PBEsol run on AgInTeSe (P1, #1) finished: mean distance from Te to its 6 nearest neighbours = 2.937 Å